Calculated properties

Q: What does rev-vdW-DF2 give for a parallel bilayer of BN sliding from Ab Bc to Ab Ca stacking (at -2% biaxial strain, sites lettered from the bottom, anions in capitals) (remark: the same calculation in r2SCAN+rVV10 missed its lab check; sensitive to the choice of valence shells)?
A: The shear domain-wall width w from the Frenkel-Kontorova (FK) model is 7.17 nm.

Q: What does DFT (LDA) give for a sliding α-In2Se3 vdW bilayer (inner cation planes fourfold coordinated, initial stacking AcBbA BcCaB, final stacking AcBbA CaAbC) (-2% in-plane biaxial strain, sites labeled bottom to top, uppercase for anions and lowercase for cations) (remark: the same calculation in r2SCAN+rVV10 missed its lab check; a layer's own planes slip at some shifts, so it may keep its form only by symmetry)?
A: The shear domain-wall width w from the Frenkel-Kontorova (FK) model is 3.66 nm.

Q: What does DFT (LDA) give for an antiparallel bilayer of SnSe2 sliding from AbC AcB to AbC BaC stacking (at -2% biaxial strain, sites lettered from the bottom, anions in capitals) (remark: the same calculation in r2SCAN+rVV10 missed its lab check)?
A: The shear domain-wall width w from the Frenkel-Kontorova (FK) model is 3.01 nm.